DFT (LDA) run on (10-10)-oriented wurtzite AlP surface, 10.0 Å thick layer finished: electron affinity = 4.13 eV